1. cubic Cs₂SnI₆ (space group Fm-3m), (111) slab, 6.7 Å film: DFT-PBEsol mean distance to the nearest neighbour 3.095 Å, distance between the film's outermost nuclei 3.320 Å, shortest distance between two atoms 2.872 Å